| compound | space group | case | theory | remark | isotropic hyperfine parameter a(⁶⁹Ga) [MHz] | Ga-69 dipolar hyperfine constant A$_{dip}$ (A∥ = A$_{iso}$ + 2A_dip) [MHz] |
|---|---|---|---|---|---|---|
| wurtzite GaN | P63mc | Mn on Ga's site next to interstitial Be, charge +1, spin 5/2, about Cs symmetry, nucleus: Ga with 4 N at 1.91 to 1.96 Å, 3.18 Å from the atom with the most spin, mean of 2 alike | DD-PBE0 on HSE06 geometries | the isotropic part lacks core polarization | 9.61 | 0.84 |